Relaxed structures from a DFT study of the aqueous cleavage of the Ti-O bond of Ti(OH)F2-OTi(OH)3 (a cluster model of TiO2) by HF with H3O⁺; 3 further explicit waters, its parts already together

They can include metastable forms and fragments. Learned potentials proposed many of the starting structures.

The reactants' complex (3 F, 14 H, 9 O and 2 Ti atoms, charge +1, singlet), relaxed in B3LYP-D4 in a continuum of water:
28
pbc="F F F"
O -1.133 2.909 0.241
Ti -0.929 1.136 -0.001
O -1.305 -0.895 -0.568
O 0.007 1.186 -1.783
O 0.561 0.817 0.875
Ti 1.525 -0.408 1.889
O 3.039 0.144 0.503
F 0.132 -0.479 3.127
F 2.786 -0.095 3.153
F 2.158 0.039 -1.88
O 0.913 -2.157 -1.287
O -2.855 1.207 -0.959
O 1.486 -2.081 1.306
O -1.977 0.569 1.734
H -1.847 3.496 -0.055
H -1.762 -1.454 0.08
H -0.495 1.064 -2.605
H 3.879 -0.339 0.558
H 2.743 0.121 -0.464
H 1.469 -1.409 -1.639
H 0.933 0.707 -1.868
H 0.961 -2.886 -1.924
H -3.352 0.395 -1.153
H -3.501 1.912 -0.79
H 1.304 -2.267 0.338
H -0.513 -1.419 -0.887
H -2.819 0.089 1.673
H -1.408 0.101 2.387

An intermediate (3 F, 14 H, 9 O and 2 Ti atoms, charge +1, singlet), relaxed in B3LYP-D4 in a continuum of water:
28
pbc="F F F"
O -0.756 -0.429 -2.116
Ti -1.999 0.059 -0.901
O -3.333 1.044 -1.609
O -2.641 -1.493 -0.114
O -1.144 1.037 0.379
Ti 0.208 1.349 1.509
O 1.608 0.37 0.216
F 0.914 2.86 0.763
F 0.185 -0.315 2.413
F -0.715 2.205 2.819
O 0.901 -2.174 -0.667
O 1.356 1.275 -2.34
O 2.008 1.566 2.825
O -0.708 -2.452 1.285
H -0.011 0.197 -2.323
H -3.477 1.257 -2.546
H -3.574 -1.645 0.109
H 0.344 -1.762 -1.367
H 1.622 0.775 -0.688
H 1.472 -0.591 0.047
H 2.782 2.001 2.431
H 1.428 -2.873 -1.086
H 1.13 2.212 -2.463
H 2.063 1.093 -2.981
H -0.409 -1.669 1.835
H 2.342 0.749 3.231
H -0.026 -2.488 0.514
H -1.572 -2.155 0.824

An intermediate (3 F, 14 H, 9 O and 2 Ti atoms, charge +1, singlet), relaxed in B3LYP-D4 in a continuum of water:
28
pbc="F F F"
O -0.605 -1.394 1.45
Ti -0.429 -0.569 -0.204
O 0.892 -1.58 -1.03
O -0.873 0.255 -2.132
O 0.647 0.73 0.348
Ti 2.227 1.122 1.271
O 1.531 -0.372 2.654
F 2.917 2.282 0.061
F 3.797 0.886 2.216
F 1.532 2.389 2.365
O -2.533 2.333 -1.741
O 3.034 -0.501 0.11
O -2.256 0.484 0.201
O -1.856 -2.13 -0.922
H -1.015 -2.263 1.586
H 0.758 -2.486 -1.348
H -1.412 1.085 -2.185
H 0.735 -0.889 2.348
H 2.177 -1.008 3
H -3.355 2.432 -2.248
H -2.375 0.757 1.125
H 3.655 -1.11 0.539
H -2.489 1.26 -0.369
H 2.354 -1.051 -0.369
H -2.182 3.231 -1.626
H -2.034 -2.122 -1.877
H -0.112 0.359 -2.726
H -2.728 -2.129 -0.494

An intermediate (3 F, 14 H, 9 O and 2 Ti atoms, charge +1, singlet), relaxed in B3LYP-D4 in a continuum of water:
28
pbc="F F F"
O -2.021 -0.967 -0.474
Ti -0.476 -1.801 -0.8
O -0.073 -2.904 0.601
O -0.456 -2.615 -2.401
O 0.839 -0.429 -0.776
Ti 1.87 0.56 0.711
O 0.074 1.603 1.011
F 2.316 1.796 -0.511
F 2.463 1.417 2.181
F 3.279 -0.538 0.507
O -1.591 1.645 -1.077
O 1.063 -0.869 2.038
O -0.998 0.41 3.204
O 0.409 1.075 -2.911
H -2.072 0.001 -0.696
H 0.369 -3.764 0.5
H -1.139 -2.588 -3.092
H -0.567 1.661 0.246
H -0.448 1.339 1.808
H -2.195 2.387 -1.232
H -0.996 1.591 -1.859
H 0.311 -0.539 2.596
H -1.882 0.012 3.159
H 0.764 -1.734 1.661
H 0.786 0.13 -1.612
H -0.926 0.792 4.094
H 1.073 1.742 -3.15
H 0.223 0.586 -3.729

An intermediate (3 F, 14 H, 9 O and 2 Ti atoms, charge +1, singlet), relaxed in B3LYP-D4 in a continuum of water:
28
pbc="F F F"
O -0.855 -2.888 0.695
Ti -0.074 -1.467 0.857
O 0.754 -2.023 2.725
O -1.607 -0.428 1.812
O -0.501 -0.522 -0.832
Ti 0.432 0.699 -2.193
O -1.468 1.826 -1.921
F 0.893 1.973 -3.408
F -0.497 -0.273 -3.447
F 0.987 1.788 -0.758
O 1.789 -1.916 -0.011
O 1.04 0.481 1.521
O -2.014 1.998 0.771
O 1.973 -0.322 -2.157
H 1.538 -1.599 3.111
H 0.78 -2.961 2.975
H -2.464 -0.878 1.881
H -1.706 1.936 -0.966
H -1.387 2.624 1.169
H 1.968 -1.388 -0.842
H 1.962 -2.847 -0.222
H 1.087 1.082 0.741
H -2.893 2.359 0.977
H 1.958 0.361 1.811
H -1.279 -0.92 -1.258
H -1.787 0.496 1.467
H -1.481 2.718 -2.305
H 2.851 0.093 -2.192

The products' complex (3 F, 14 H, 9 O and 2 Ti atoms, charge +1, singlet), relaxed in B3LYP-D4 in a continuum of water:
28
pbc="F F F"
O 0.756 3.049 -2.009
Ti 1.133 1.816 -0.748
O 2.807 1.174 -2.021
O 1.797 0.061 0.301
O -0.452 1.824 0.249
Ti -1.399 -2.057 0.861
O 0.379 -2.227 0.459
F -1.3 -2.633 2.59
F -1.764 -1.021 -0.648
F -2.044 -3.607 0.185
O 0.18 0.267 -1.926
O -1.239 -0.146 1.74
O 2.247 2.76 0.32
O -3.6 -1.678 1.301
H 3.175 0.294 -1.835
H 2.682 1.22 -2.983
H 2.163 0.19 1.19
H 0.95 -2.879 0.902
H 2.623 2.536 1.186
H -0.553 -0.224 -1.485
H 0.737 -0.396 -2.363
H -0.914 0.631 1.177
H 0.263 2.929 -2.837
H -0.823 -0.08 2.613
H -1.242 2.228 -0.144
H 1.258 -0.774 0.329
H -4.058 -2.387 1.782
H -3.764 -0.869 1.813

The reactants' complex (3 F, 14 H, 9 O and 2 Ti atoms, charge +1, singlet), relaxed in B3LYP-D4 in a continuum of water:
28
pbc="F F F"
O -0.003 3.305 -0.675
Ti -0.626 1.633 -0.448
O -1.501 -0.374 -0.651
O 0.424 0.99 -2.238
O 0.793 0.774 0.431
Ti 1.439 -0.453 1.496
O 1.654 -1.774 -0.081
F 1.055 0.26 3.128
F 3.215 -0.086 1.525
F 0.199 -1.551 -2.084
O 2.002 -2.325 2.565
O -2.178 2.066 -1.894
O -0.483 -1.417 1.657
O -1.745 1.887 0.944
H 0.582 3.64 -1.374
H -2.439 -0.456 -0.884
H 0.44 -0.008 -2.331
H 1.831 -2.708 0.111
H 1.064 -1.721 -0.918
H 1.277 -2.885 2.888
H 0.09 1.342 -3.079
H 2.613 -2.223 3.313
H -2.001 2.821 -2.48
H -2.496 1.349 -2.466
H -0.983 -1.204 2.462
H -0.965 -0.961 -1.278
H -2.211 1.216 1.467
H -1.048 -1.138 0.894
